* VMoO3 (R3c): r2SCAN shear modulus G 82 GPa, Young's modulus (Y) 217 GPa
* InSiS3 (P-31m): the study of doping limits (r2SCAN+rVV10, against HSE06's band edges) n-type pinning energy below the CBM -0.24 eV
* Pt2Al3(01-11) surface (P-3m1): RPBE (remark: on (01−11), next to Pt) activation barrier Ea for dissociating gaseous H2 on the surface, calculated with the RPBE functional 0.54 eV, RPBE transition-state energy for H2 dissociation 0.54 eV, final-state energy EFS for H2 dissociation (adjacent fragments, RPBE) 0.24 eV
* Sc2TiNi3 (Immm): r2SCAN elongation of the equilibrium crystal shape 1.06, flatness of the equilibrium crystal habit 1.28, Wulff area fraction of the main facet family 43 %, area-weighted mean surface energy from the Wulff construction 1.60 J/m², formation energy at a particle size of 5 nm -0.258 eV/atom, sphericity of the Wulff shape 0.91